Computed values

formula	space group	theory	result
hexagonal Ni12Tb2As7	P-6	DFT (r2SCAN)	n(As 4p) per atom summed over filled states 3.8; band center ε_4p − EF of occupied As states -5.02 eV
orthorhombic In3Mg2Sr	Cmcm	DFT (r2SCAN)	n(In 5s) per atom summed over filled states 1.4; band center ε_5s − EF of occupied In states -5.49 eV; n(In 5p) per atom summed over filled states 2.8; band center ε_5p − EF of occupied In states -2.35 eV
NpCoBeP2	I-4m2	DFT (r2SCAN)	n(Np 6d) per atom summed over filled states 2.6; n(Np 5f) per atom summed over filled states 4.2; band center ε_5f − EF of occupied Np states -0.96 eV; n(Co 3d) per atom summed over filled states 8.0; band center ε_3d − EF of occupied Co states -2.04 eV; n(P 3p) per atom summed over filled states 3.4
orthorhombic Sn6Fe6Tb	Cmcm	DFT (r2SCAN)	n(Tb 5d) per atom summed over filled states 2.6; band center ε_5d − EF of occupied Tb states -2.92 eV; n(Fe 3d) per atom summed over filled states 6.8; band center ε_3d − EF of occupied Fe states -2.87 eV; n(Sn 5s) per atom summed over filled states 1.4; band center ε_5s − EF of occupied Sn states -8.08 eV